Calculated properties

According to PBE0-D3(BJ)//ωB97X-D3(BJ), the gas-phase dissociative electron attachment e⁻ + HfCp2Br → HfCpBr⁻ + Cp (remark: not checked against measurements) has a thermochemical threshold energy at 0 K of 3.91 eV.
At the B2GP-PLYP-D3(BJ)//ωB97X-D3(BJ) level, the gas-phase dissociative electron attachment e⁻ + nPrSH → C2H5⁻ + CH2SH (parent molecule: 1-propanethiol) (remark: not checked against measurements) shows a thermochemical threshold energy at 0 K of 3.74 eV.